{"formula": "FeSbAs", "sg": "#31", "xc": "r2SCAN", "V/N [A^3/atom]": 17.4}